According to r2SCAN on HSE06 geometries, the point defect Tl_Si in c-silicon (charge 0, spin 1/2, about C3v symmetry, nucleus: Tl with 4 Si at 2.52 to 2.64 Å, part of the defect, 2.64 Å from the atom with the most spin) (remark: probably depends on the cell's size; the isotropic part lacks core polarization) has an isotropic ²⁰⁵Tl hyperfine coupling a of -936 MHz and an axial ²⁰⁵Tl hyperfine coupling b (A∥ = a + 2b) of 310 MHz.